| Compound | Space group | System | Theory | Remark | Result |
|---|---|---|---|---|---|
| cubic Au$_3$In$_4$ | I$\bar{4}$3d, no. 220 | neutral In on the Au site (InAu), 28-atom simulation cell | HSEsol | - | density of states within about 0.4 eV of the Fermi level 0.299 states/eV per atom |
| orthorhombic MgSi$_2$O$_5$ | Cmcm, no. 63 | (001) facet, slab thickness = 14.4 Å | DFT-PBEsol | - | electron affinity 4.05 eV |
| orthorhombic silver sesquioxide | Fdd2, no. 43 | Pd on the Ag site (PdAg), sublattice concentration 1/12 | DFT-HSE06 | doubtful: it includes the strain energy of another functional's geometry | substitution energy -0.85 eV |
| La4Cu8Ge2Sb5P | I-42m | - | DFT-HSE06 | - | density of states within about 0.4 eV of the Fermi level 0.140 states/eV per atom; energy of mixing from La2Cu4GeSb3 and La2Cu4GeP3 in the P-4m2 structure 0.849 meV/atom |